At the HISS level, a Mg-on-Ga substitution (MgGa) in monoclinic gallium oxide (on the Ga site with 6 O neighbours at a mean 2.00 Å, net spin 2 μB at charge +1 and 1 μB at charge 0, in a metastable form at charge 0) shows a mass-weighted structural difference ΔQ = (Σ mi ΔR_i²)^½ between charge states +1 and 0 of 2.82 amu^½ Å and a ΔR_max between charge states +1 and 0 of 0.22 Å. According to DFT (r2SCAN), an O atom (bonded to 3 In; 3.78 Å from the defect) at an O vacancy (charge +2; the missing O was bonded to 2 In and 1 Ga; nearest metals In at 2.0 Å, In at 2.4 Å, Ga at 2.6 Å, Ga at 3.0 Å and Ga at 3.4 Å) in amorphous In-Ga-Zn-O (In:Ga:Zn = 3:2:1) (remark: not checked against measurements; a learned potential made the glass; without the cell's charged background, about 0.2 eV higher per unit of positive charge; with the core hole its sign may differ) has an initial-state ΔBE(O 1s) vs. the O mean in the defect-free film of -0.18 eV and a defect-induced initial-state shift in the O 1s binding energy of the same atom of -0.31 eV. At the transition-state theory on ωB97M-V//r2SCAN+rVV10 level, the reaction O-H* + Ru(EtCp)2 → O-Ru(EtCp)* + EtCpH (Ru(EtCp)2 = bis(ethylcyclopentadienyl)ruthenium) at a full inhibitor layer of aniline (bound by aniline + OH* → C6H6N* + H2O; 2.3 per nm²) on hydroxylated monoclinic ZrO2(-111) with 4.5 bridging OH nm⁻² (1.33 nm² cell, gas at 10 Pa) (remark: not checked against measurements; from a constrained structure, not a true saddle; with estimated vibrations) shows a log10(r_net / s⁻¹) per site at 150 °C, competing reactions neglected of -15.9, a log10(r_net / s⁻¹) per site at 250 °C, competing reactions neglected of -13.2 and a log10(r_net / s⁻¹) per site at 350 °C, competing reactions neglected of -11.4. At the LAK on r2SCAN geometries level, a Zn atom (neighbours O at 1.92, 1.96 and 1.97 Å; nearest metal Ga at 2.94 Å; 1.75 Å from the defect) with the most spin in its sphere at an O vacancy (charge +1; the missing O was bonded to 3 In and 1 Zn; nearest metals Zn at 1.8 Å, In at 2.2 Å, In at 2.4 Å, In at 2.5 Å and Zn at 3.0 Å) in amorphous InGaZnO4 (remark: not checked against measurements; a learned potential made the glass; the isotropic part lacks core polarization; this form is never the stable one in HSE06) shows an A_iso(⁶⁷Zn) of 315 MHz, a principal ⁶⁷Zn HFCC (smallest in magnitude) of 303 MHz, a principal ⁶⁷Zn hyperfine coupling constant of intermediate magnitude of 304 MHz and a largest-magnitude principal component of the zinc-67 hyperfine interaction of 337 MHz. According to DFT (r2SCAN), the γ-line for a rigid shift of 1/3[1-100] on the (0001) plane of beryllium oxide (BeO) (space group P63mc) (in the glide set, under 2% compressive biaxial strain in the plane) has a slip vector magnitude of 1.522 Å. At the r2SCAN+rVV10 level, the etch step *Hf + *OH + HBr(g) → *Hf-Br + H2O(g) (HBr turning OH into H2O; once the site has reacted with 1 HBr) on pristine monoclinic HfO2(001) (1.06 nm² cell) (remark: the reference surface relaxed to a lower form; the surface is metastable, as it has a lower form) shows a length of the Hf–Br bond formed in the reaction, in the product geometry of 2.54 Å. At the RPA@PBEsol//r2SCAN+rVV10 level, InMe3 adsorbed on TiN(111), with a full layer of NH in the places of the next N (coverage 1.08 per nm², intact) (remark: not checked against measurements; an idealized termination) shows an electronic adsorption energy ΔE_ads, exothermic negative of -0.54 eV. At the HSE06 on r2SCAN geometries level, the F-43m SiGe host with boron incorporated at 3.7% of the germanium lattice positions (8.7×10²⁰ cm⁻³) (ordered alloy, periodic array of neutral dopants, at the undoped r2SCAN lattice, no spin-orbit coupling) (remark: not checked against measurements) shows a depth of the Fermi level below the VBM (pristine host, same hole density, compensating jellium) of 0.334 eV.